TaW2Mo2 (space group C2/m) | EAM (force field) | softest optical mode frequency at q = 0 (negative if unstable): 99.65 1/cm
CaI2 (calcium diiodide) (space group Pnnm), (001) face, 6.8 Å thin film | HSE06@PBE | electron affinity (EA): 2.01 eV
fluorite-type Al2Cu, (110) face, 4.0 Å thin film | PBEsol | surface energy: 1.41 J/m²
GeSb2S2Te2 (space group R3m), ultrathin sheet, 1 monolayer | r²SCAN (remark: doubtful) | VBM depth below vacuum: 5.18 eV
3R-gallium(II) selenide, neutral Se(Ga) (site 2 of 2), Se-rich case, periodic cell with 28 atoms | r2SCAN+D3(BJ) (remark: doubtful: it includes the strain energy of another functional's geometry) | formation energy E_f: 1.88 eV
GeSi2N4 (space group I-42d), neutral Si vacancy, 28-atom cell | PBE+D3(BJ) | total spin moment m_s of the cell: 4 μ_B | largest atomic spin magnetic moment: 0.457 μ_B
ZrTe2 (zirconium(IV) telluride) (space group P-3m1) | LDA | average DOS within approximately ±0.2 eV of the Fermi level: 0.344 states/eV per atom | mean Fermi speed: 5.430 10⁵ m/s
W2SSe3 (space group Pmc21), ultrathin sheet, 2L | r²SCAN (remark: doubtful) | electron affinity (EA): 4.16 eV